Calculated properties

TiNi4As2 in P42/mnm / PET-OMat-S (machine-learned potential) / shear modulus (Hill average): 53.04 GPa / Young's modulus (Hill average): 143.9 GPa / elastic constant C11: 204.8 GPa / elastic constant C12: 143.6 GPa / elastic constant C13: 140.2 GPa / elastic constant C33: 250.8 GPa
YAu4In in F-43m / LDA / formation energy: -0.5 eV per atom
InAlSb2 in P3m1 / HSE06@PBE / calculated band gap: 1.1 eV
Ca3Sr in Pm-3m / SevenNet-0 (machine-learned potential) / volume: 45 Å³ per atom
arsenious sulfide (As2S3) in P-1, 2D form, 1-layer-thick film / LDA (remark: doubtful: it includes the strain energy of another functional's geometry) / cleavage energy: 0.3 J/m²
B2 NiGa, Cu-for-Ni substitution (CuNi), 1 out of 16 / revPBE / density of states within about 0.4 eV of the Fermi level: 0.447 states/eV per atom
Fe3Co2 in R-3m / PBE / lattice constant a: 4.019 Å / lattice constant c: 12.29 Å / density: 8.273 g/cm³ / mean distance to the nearest neighbour: 2.446 Å / shortest distance between two atoms: 2.443 Å
TiOBr in Pmmn, sheet, 2 layers / r2SCAN / density of states within about 0.2 eV of the Fermi level: 0.519 states/eV per atom